* ZrTaAl4 (F-43m): PET-MAD-S 1.6 (machine-learned potential) Hill shear modulus 107.0 GPa, Young's modulus (Voigt–Reuss–Hill average) 253.2 GPa, elastic constant C11 277.6 GPa, elastic constant C12 60.99 GPa, elastic constant C44 106.1 GPa, VRH Poisson's ratio 0.183
* Si₇C (Pm), keeping the Ge₇C lattice: optB88-vdW electronic density of states near the Fermi level (within about 0.2 eV) 0.057 states/eV per atom
* Cd₂GeSiSb₄ (I4̄): PET-MAD-S 1.6 (machine-learned potential) K_0 48 GPa
* HgBe₃S₃Se (R3m): DFT (PBEsol) K_0 78 GPa
* LaCsSe₂O₈ (P3̄m1): PBE0 calculated band gap E_g 6.95 eV
* NiPt₂Co (P2/m), biaxially strained by +2.4% in the (001) plane: DFT (LDA) electronic density of states near the Fermi level (within about 0.2 eV) 1.340 states/eV per atom, average Fermi velocity 2.867 10⁵ m/s, spin polarization near the Fermi level -65.61 %, largest local magnetic moment (spin contribution) 1.827 μ_B, strain-induced change in total energy 21.83 meV atom⁻¹, mean in-plane normal stress in the tension-positive convention 10.87 GPa
* CdSr₂Sb₂ (Cmc2₁), uniaxial [001] strain of +1%, laterally clamped: DFT (PBEsol) (remark: without LO-TO splitting) highest Γ-point phonon frequency 151 cm⁻¹
* SnPo (F-43m): OFR2 enthalpy of formation 0.17 eV/atom